O-deficient site (V_O) with added H close to the a-ZrO₂/a-Al₂O₃ interface, 5.4 angstroms inside the ZrO₂ (amorphous) from interface 1 by HISS (remark: one site in one model; the passivant doesn't stay bonded at the defect; includes a wider rearrangement of the stack; the same calculation in HSE06 missed its lab check) → thermodynamic charge-state transition energy (+3/+1) measured from the valence band top of amorphous ZrO₂ 3.69 eV
near-interfacial V_O defect containing 2 added H atoms, a-ZrO₂ on a-SiO₂, 0.3 angstroms inside the ZrO₂ (amorphous) from interface 1 by r²SCAN (remark: one site in one model; the passivant doesn't stay bonded at the defect; a nearby site is lower; a lower state of another sort isn't counted; an unsure charge correction; the same calculation in HSE06 missed its lab check) → thermodynamic charge-state transition energy (+4/+2) measured from the valence band top of amorphous ZrO₂ 1.98 eV